Simulation summary

Within r2SCAN, TaNbN2 (Imm2) (+1.6% biaxial strain in the (001) plane) is found to have a density of electronic states g(E) within roughly 0.2 eV on either side of the Fermi level of 0.037 states/eV per atom, an elastic strain energy of 12.83 meV per atom and a mean biaxial stress (tension positive) of 11.87 GPa.

Fe7Co (I4/mmm) was studied in N12, where its V/N equals 11.0 A^3/atom.

MnIn12 (Im-3) (P = 1 GPa) was studied in PBEsol, where its V/N equals 23.5 A^3/atom.

Within r2SCAN, MoRu2 (C2/m) (+1% uniaxial strain along [100]) is found to have a V/N of 14.3 A^3/atom.

Cr5Al2CN2 (R-3m) (spin polarization neglected) was studied in LDA (remark: doubtful: it includes the strain energy of another functional's geometry), where its energy relative to the FM-initialized state equals 2.73 meV per Cr atom.

Ni3AuSn3 (Cm) was studied in PBEsol, where its density of electronic states g(E) within roughly 0.2 eV on either side of the Fermi level equals 0.490 states/eV per atom.

GeSi6C (R3m) was studied in PBEsol, where its V/N equals 18.0 A^3/atom.

LaNiCuSi2 (P4/nmm) ((001) biaxial strain, ε = +1%) was studied in PBEsol, where its density of electronic states g(E) within roughly 0.2 eV on either side of the Fermi level equals 0.409 states/eV per atom, its elastic strain energy equals 1.900 meV per atom and its mean biaxial stress (tension positive) equals 1.853 GPa.

AuCu2Al (F-43m) was studied in EAM (force field), where its lowest zone-center optical phonon frequency (negative if imaginary) equals 117.8 1/cm.

Within HSE06, Y3GaSe4S2 (P1) ((001) biaxial strain, ε = +1.2%) is found to have a calculated energy band gap of 2.50 eV.

V5Se2 (I4/mmm) (+3% shear strain between [100] and [001]) was studied in HSE12, where its density of electronic states g(E) within roughly 0.2 eV on either side of the Fermi level equals 0.467 states/eV per atom.

ordered Tl2Cd0.5Hg0.5SiSe4 (P-42m) was studied in LDA (remark: doubtful: it includes the strain energy of another functional's geometry), where its E_form equals -0.37 eV/atom.

YIrSi3 (I4mm) was studied in PET-OMat-S (machine-learned potential), where its E_form equals -0.79 eV/atom.

Within BEEF-vdW, CaZrWO6 (P312) is found to have a G_H of 46.87 GPa, a polycrystalline Young's modulus (Hill) of 121.0 GPa, a c11 of 232.2 GPa, a c12 of 115.5 GPa and a c13 of 47.20 GPa.

Within PBEsol, ordered RuSi0.75Ge0.25 (R3) (remark: without LO-TO splitting) is found to have a highest optical phonon frequency at Γ of 437 1/cm.

Within PBEsol, MnCo (Pm-3m) (ε_[001] = +1.5%, uniaxial) is found to have a net spin moment of 2.00 Bohr magnetons per atom.

Within GW (G₀W₀@HSE06), InSc2Al4N7 (R3m) ((0001) biaxial strain, ε = +2%) is found to have a calculated energy band gap of 3.04 eV.

Within r2SCAN, Zr2HgAl (P4/mmm) is found to have a unit-cell parameter a of 3.056 angstrom, a unit-cell edge length c of 8.613 angstrom, a density ρ of 8.463 g/cc and an average nearest-neighbor distance of 2.985 angstrom.

Within r2SCAN, BaSrAgBi (F-43m) ((111) biaxial strain, ε = -1%) is found to have an elastic strain energy of 1.394 meV per atom and a mean biaxial stress (tension positive) of -0.577 GPa.

Zr5MoCu2 (I4/mmm) was studied in MACE-MPA-0 (machine-learned potential) (remark: without LO-TO splitting), where its highest optical phonon frequency at Γ equals 155 1/cm.

ordered Sr0.5Ca0.5Y2O4 (Amm2) ((001) biaxial strain, ε = +2.4%) was studied in PBEsol, where its V/N equals 14.7 A^3/atom.

Within rev-vdW-DF2, CaLiBi (P6_3/mmc) is found to have a V/N of 26.5 A^3/atom.

Within PBEsol, Co9ZnGa2 (P4/mmm) (keeping the Cu9ZnGa2 lattice) is found to have a net spin moment of 1.08 Bohr magnetons per atom.

Within r2SCAN, Ni3PdPt4Pb4 (I4mm) ((100) biaxial strain, ε = +3%) is found to have a V/N of 18.0 A^3/atom.

Within r2SCAN+rVV10, Mo2O2ICl7 (P1) (-1.5% biaxial strain in the (100) plane) is found to have a V/N of 23.6 A^3/atom.

Within PBEsol, Hf3Co2Ga3 (P-62m) is found to have a density of electronic states g(E) within roughly 0.2 eV on either side of the Fermi level of 0.532 states/eV per atom.

Mg3Zn2STe4 (R3m) was studied in r2SCAN, where its electron effective mass m* equals 0.24 m0.

Within HSE06, Zr5Se8Te2 (P3m1) (remark: doubtful: it includes the strain energy of another functional's geometry) is found to have an E_form of -1.45 eV/atom.

CuNbO3 (P2_1/c) ((001) biaxial strain, ε = -1%) was studied in r2SCAN, where its maximum distance from O to its first-shell neighbors equals 2.235 angstrom and its relative change in the (001) interplanar spacing equals 1.298 %.

Within PBEsol+D3(BJ), HgGaSbSe (R3m) (keeping the HgGaSbTe lattice) is found to have a calculated energy band gap of 0.00 eV.

ZrNb2Mn (P4/mmm) was studied in vdW-DF2, where its V/N equals 18.5 A^3/atom.

Within PBEsol, Co8Pt (I4/mmm) (ε_[110] = -0.5%, uniaxial) is found to have a density of electronic states g(E) within roughly 0.2 eV on either side of the Fermi level of 1.079 states/eV per atom, a spin polarisation near the Fermi level of -66.00 %, a largest on-site spin moment of 1.659 Bohr magnetons, an elastic strain energy of 0.166 meV per atom and a uniaxial normal stress (compression negative) of -0.939 GPa.